Computed values

formula	system	method	remark	minimum Mo-Ta distance between adsorbate Mo and surface Ta [Å]	minimum C-Ta distance between adsorbate C and surface Ta [Å]	minimum N-Ta distance between adsorbate N and surface Ta [Å]	minimum H-Ta distance between adsorbate H and surface Ta [Å]	largest-magnitude change in Mo-N bond length on adsorption (signed) [Å]	largest-magnitude change in C-H bond length on adsorption (signed) [Å]
Mo(NMe2)4 adsorbed on bare θ-TaN(0001), ending in Ta	molecularly adsorbed at 1.12 per nm²	r²SCAN+rVV10	the program warned about an electronic state; partly dissociated, with a bond stretched by over 18%; the surface is metastable, as it has a lower form; at best metastable, as a reacted form is lower in r2SCAN+rVV10	2.54	2.64	2.19	2.13	0.486	0.035